{"compound": "bare θ-TaN(0001), ending in Ta", "system": "C atom (in C2H5; bonded to 2 H and C, and to 3 Ta of the surface) of reacted EtSH (split into C2H5 (on Ta), S (on Ta) and H (on Ta)), surface coverage 1.12 nm⁻²", "method": "RPBE ΔSCF on r2SCAN+rVV10 geometries", "remark": "its lab check passed, but had no case like this; the surface is metastable, as it has a lower form; other products may be lower", "core-level C 1s binding energy (from the Fermi level, calibrated to one measured line) [eV]": 284.77}
{"compound": "OH-terminated α-Al₂O₃(1-102) with terminal and bridging OH densities of 4.1 and 4.1 nm⁻², respectively", "system": "C atom (bonded to H and 2 C) of intact adsorbed acetylacetone (enol), surface coverage 0.82 nm⁻²", "method": "r2SCAN ΔSCF on r2SCAN+rVV10 geometries", "remark": "at best metastable, as a reacted form is lower", "core-level C 1s binding energy (from the vacuum level of the adsorbate-free surface, calibrated to one measured line) [eV]": 289.84}
{"compound": "OH-terminated α-cristobalite SiO₂(101) bearing 4.9 single Si–OH groups per square nanometer", "system": "C atom (in a molecule with no bond to the surface; bonded to 3 H and C) of intact adsorbed (1,3-cyclohexadiene)(methylcyclopentadienyl)iridium, surface coverage 0.61 nm⁻²", "method": "HSE06 ΔSCF on r2SCAN+rVV10 geometries", "remark": "its lab check passed, but had no case like this", "core-level C 1s binding energy (from the vacuum level of the adsorbate-free surface, calibrated to one measured line) [eV]": 290.33}
{"compound": "bare TiN(100)", "system": "C atom (in C4H10O3P; bonded to 2 H, C and P) of reacted BuPO3H2 (split into C4H10O3P (on Ti) and H (on Ti)), coverage 0.56 per nm²", "method": "PBEsol ΔSCF on r2SCAN+rVV10 geometries", "remark": "its lab check passed, but had no case like this; other products may be lower; the hole is probably overscreened in this small cell; a charge-transfer final state, so the main line may lie higher", "core-level C 1s binding energy (from the Fermi level, calibrated to one measured line) [eV]": 285.86}
{"compound": "Ru(0001), with a full layer of H in fcc hollows", "system": "C atom (in a molecule with no bond to the surface; bonded to 3 H and C; one of 2 alike) of intact adsorbed Ru(EtCp)2, coverage 0.99 per nm²", "method": "r2SCAN ΔSCF on r2SCAN+rVV10 geometries", "remark": "its lab check passed, but had no case like this", "core-level C 1s binding energy (from the Fermi level, calibrated to one measured line) [eV]": 284.15}
{"compound": "bare monoclinic HfO2(001)", "system": "C atom (in C4H10Al; bonded to 2 H, C and Al) of reacted AlEt3 (split into C4H10Al (on Hf and O) and C2H5 (on Hf)), coverage 0.95 per nm²", "method": "PBEsol ΔSCF on r2SCAN+rVV10 geometries", "remark": "its lab check passed, but had no case like this; the surface is metastable, as it has a lower form; other products may be lower", "core-level C 1s binding energy (from the vacuum level of the adsorbate-free surface, calibrated to one measured line) [eV]": 288.97}
{"compound": "pristine Al(111)", "system": "C atom (in C3H9Pt; bonded to 3 H and Pt; C-Pt 2.20 Å) of reacted Pt(MeCp)Me3 (split into C3H9Pt (on Al) and C6H7 (on Al)), surface coverage 0.91 nm⁻²", "method": "r2SCAN ΔSCF on r2SCAN+rVV10 geometries", "remark": "its lab check passed, but had no case like this; other products may be lower", "core-level C 1s binding energy (from the Fermi level, calibrated to one measured line) [eV]": 283.84}
{"compound": "hydroxylated wurtzite ZnO(0001) (5.6 bridging OH/nm²)", "system": "C atom (in C2H5; bonded to 2 H and C, and to Zn of the surface) of reacted AlEt3 (split into C4H10Al (on O) and C2H5 (on Zn)), surface coverage 0.92 nm⁻²", "method": "r2SCAN ΔSCF on r2SCAN+rVV10 geometries", "remark": "its lab check passed, but had no case like this; the slab has an unscreened polarization field; the slab's own field lowers the top's lines by roughly 0.2 eV against the substrate's; other products may be lower", "core-level C 1s binding energy (from the vacuum level of the adsorbate-free surface, calibrated to one measured line) [eV]": 286.49}
{"compound": "hydroxyl-covered monoclinic ZrO₂(-111) with a bridging OH density of 4.5 × 10¹⁴ cm⁻²", "system": "C atom (bonded to 2 H and 2 C; one of 2 alike) of intact adsorbed BuPO3H2, surface coverage 0.75 nm⁻²", "method": "PBEsol ΔSCF on r2SCAN+rVV10 geometries", "remark": "its lab check passed, but had no case like this; at best metastable, as a reacted form is lower", "core-level C 1s binding energy (from the vacuum level of the adsorbate-free surface, calibrated to one measured line) [eV]": 290.13}
{"compound": "AlN(10-10) with one NH₂ on each surface Al atom and one H on each surface N atom", "system": "C atom (in C5H5Mg; bonded to H, 2 C and Mg; one of 3 alike) of the adsorbed product of the step N-H* + MgCp2 → N-Mg(C5H5)* + CpH, surface coverage 1.08 nm⁻²", "method": "r2SCAN ΔSCF on r2SCAN+rVV10 geometries", "remark": "its lab check passed, but had no case like this; the product may have lower forms", "core-level C 1s binding energy (from the vacuum level of the adsorbate-free surface, calibrated to one measured line) [eV]": 288.51}
{"compound": "pristine W(110)", "system": "C atom (bonded to H and 2 C, and to 3 W of the surface) of intact adsorbed tricarbonyl(1,3-cyclohexadiene)ruthenium, surface coverage 0.88 nm⁻²", "method": "RPBE ΔSCF on r2SCAN+rVV10 geometries", "remark": "its lab check passed, but had no case like this; partly dissociated, with a bond stretched by over 18%", "core-level C 1s binding energy (from the Fermi level, calibrated to one measured line) [eV]": 284.92}
{"compound": "Pt(111) with a quarter monolayer of O adsorbed at fcc hollows in a (2×2) pattern", "system": "C atom (in C8H10O2Ru; bonded to 2 H, C and Ru; one of 2 alike) of the adsorbed product of the step Ru(dmbd)(CO)3 → Ru(dmbd)(CO)2* + CO* (dmbd = 2,3-dimethylbutadiene), surface coverage 0.94 nm⁻²", "method": "PBEsol ΔSCF on r2SCAN+rVV10 geometries", "remark": "its lab check passed, but had no case like this; the program warned about the relaxation's electronic state; the product may have lower forms", "core-level C 1s binding energy (from the Fermi level, calibrated to one measured line) [eV]": 283.87}